DFT results

Ga2TeSe (R-3m) by DFT (PBEsol) => mean density of states in a window of roughly ±0.2 eV centred on EF 0.400 states/eV per atom